{"compound": "Nb4Au(001) surface", "space_group": "C2/m", "system": "film thickness 5.4 Å", "method": "DFT (r2SCAN)", "workfunction [eV]": 3.76}